Computed values

Calculations on AsGeTe in #52 (300 K) with r2SCAN+rVV10 yield a median group velocity v_g of the heat carriers in the most thermally resistive direction of 0.83 km s⁻¹ and a τ_median of heat carriers along the axis of smallest κ of 37 ps.

With r2SCAN+rVV10, we obtain for SnBSe3 in P1 (at 600 K) a median group velocity v_g of the heat carriers in the most thermally resistive direction of 1.1 km s⁻¹ and a τ_median of heat carriers along the axis of smallest κ of 8.8 ps.

With r2SCAN+rVV10, we obtain for copper sulfate in #11 (300 K) a median group velocity v_g of the heat carriers in the most thermally resistive direction of 1.5 km s⁻¹ and a τ_median of heat carriers along the axis of smallest κ of 7.3 ps.

Calculations on ordered W0.5Mo0.5Se1.5S0.5 in #156 (600 K) with r2SCAN+rVV10 yield a median group velocity v_g of the heat carriers in the most thermally resistive direction of 1.4 km s⁻¹ and a τ_median of heat carriers along the axis of smallest κ of 73 ps.

Calculations on O11Tb2Te4 in #15 (300 K) with DFT (r2SCAN) yield a median group velocity v_g of the heat carriers in the most thermally resistive direction of 1.5 km s⁻¹ and a τ_median of heat carriers along the axis of smallest κ of 13 ps.

Calculations on aluminum selenite in #176 (600 K) with DFT (r2SCAN) yield a median group velocity v_g of the heat carriers in the most thermally resistive direction of 1.7 km s⁻¹ and a τ_median of heat carriers along the axis of smallest κ of 7.2 ps.

With DFT (r2SCAN), we obtain for colinowensite (Han purple) (300 K) a median v_g (heat carriers, highest-κ direction) of 1.7 km s⁻¹ and a median relaxation time τ of the heat carriers in the direction of maximum thermal conductivity of 1.2 ps.

With DFT (r2SCAN), we obtain for CuFO3V in #2 (600 K) a median group velocity v_g of the heat carriers in the most thermally resistive direction of 1.7 km s⁻¹ and a τ_median of heat carriers along the axis of smallest κ of 1.7 ps.

With r2SCAN+rVV10, we obtain for P-copper tungsten sulfide (600 K) a median group velocity v_g of the heat carriers in the most thermally resistive direction of 1.1 km s⁻¹ and a τ_median of heat carriers along the axis of smallest κ of 19 ps.

Calculations on O2Sm2Te in #139 (600 K) with DFT (r2SCAN) yield a median group velocity v_g of the heat carriers in the most thermally resistive direction of 1.9 km s⁻¹ and a τ_median of heat carriers along the axis of smallest κ of 5.5 ps.

Calculations on the magnesium manganese oxide Mg2MnO4 in #65 (600 K) with r2SCAN+U yield a median group velocity v_g of the heat carriers in the most thermally resistive direction of 3.4 km s⁻¹ and a τ_median of heat carriers along the axis of smallest κ of 3.0 ps.

With r2SCAN+rVV10, we obtain for the potassium gadolinium telluride KGdTe4 in #125 (600 K) a median group velocity v_g of the heat carriers in the most thermally resistive direction of 1.0 km s⁻¹ and a τ_median of heat carriers along the axis of smallest κ of 9.1 ps.